First-principles data

HISS run on tetragonal Zr3MoC4 (I4/mmm, No. 139), constrained to the Ti3MoC4 lattice finished: calculated bandgap energy = 0.00 eV
HSE run on Rb2SrZn2S4 (C2/m) finished: calculated bandgap energy = 3.35 eV
r²SCAN run on KPtO6I (P312) finished: calculated bandgap energy = 2.54 eV
HSE run on monoclinic NaCd2InS4 (Cm, No. 8) finished: calculated bandgap energy = 2.27 eV
HSE12 run on hexagonal scandium phosphide (ScP) (P-6m2, No. 187), +3% strain applied along the [11-20] axis finished: calculated bandgap energy = 0.00 eV [experimental value: unstrained ScP (Fm-3m): band gap = 1.1 eV (p to d gap)]
HSE run on orthorhombic ZnGa2Po4 (Aem2, No. 39) finished: calculated bandgap energy = 0.63 eV
WC run on low-temperature orthorhombic lanthanum cuprate, +1% biaxial strain parallel to (001) finished: calculated bandgap energy = 0.00 eV
HSE run on monoclinic MnPt2Pd8 (C2/m, No. 12), FM state finished: calculated bandgap energy = 0.00 eV
DD-r2SCANH run on orthorhombic ytterbium(II) iodide (YbI2) (Pnma, No. 62), constrained to the EuI2 lattice (remark: 4f levels left out) finished: calculated bandgap energy = 5.30 eV
WC run on orthorhombic Ba6Zn2HgIn3 (Immm, No. 71), +6.75% shear, axes [010] and [100] finished: calculated bandgap energy = 0.00 eV
HISS run on cubic xenon (Xe) (Im-3m, No. 229), P = 0.5 GPa finished: calculated bandgap energy = 7.87 eV [experimental value: Xe (solid, Fm-3m) at ambient pressure: band gap = 9.28 eV (exciton absorption spectrum)]
HSE06+D3 run on orthorhombic CH4N2Se (Pmc2_1, No. 26), P = 2 GPa finished: calculated bandgap energy = 3.85 eV
PBEsol0 run on orthorhombic Ca2CdPSb (Cmc2_1, No. 36), +1% strain applied along the [100] axis finished: calculated bandgap energy = 1.94 eV
r²SCAN run on IrAl2 (Fm-3m), -2% uniaxial strain along [111] finished: calculated bandgap energy = 0.00 eV
GGA-PBEsol run on InSc3N4 (R3m) finished: calculated bandgap energy = 1.81 eV
HSE run on trigonal KNiO6I (P312, No. 149) finished: calculated bandgap energy = 3.25 eV
HSE run on orthorhombic gallium antimonide (GaSb) (Cmcm, No. 63) finished: calculated bandgap energy = 0.00 eV [experimental value: GaSb (cubic, F-43m): band gap = 0.7 eV (300 K)]
r²SCAN run on trigonal HfPt2Se5Te (P3m1, No. 156), +0.75% biaxial strain parallel to (0001) finished: calculated bandgap energy = 0.00 eV
GW (G₀W₀@HSE06) run on rock-salt zinc oxide finished: calculated bandgap energy = 3.03 eV [experimental value: ZnO (phase not stated): band gap = 3.2 eV (near room temperature)]
DD-r2SCANH run on monoclinic PbH4 (C2/c, No. 15) finished: calculated bandgap energy = 6.12 eV
HSE run on cubic TiFe5 (F-43m, No. 216) (remark: doubtful) finished: calculated bandgap energy = 0.00 eV
TASK run on Pb4HgS5 (R-3m) finished: calculated bandgap energy = 1.19 eV
rev-vdW-DF2 run on monoclinic HfZrTi2Te8 (P2/m, No. 10), -1.5% strain applied along the [100] axis finished: calculated bandgap energy = 0.00 eV
GGA-PBEsol run on trigonal GeSi3C3Sn (P3m1, No. 156), -2% strain applied along the [0001] axis finished: calculated bandgap energy = 0.00 eV